Computed values

Calculations on Zn3V2O8 (zinc vanadium oxide) (P-1, #2) with optB86b-vdW yield a hole mass (harmonic mean over directions) of 2.140 m_e.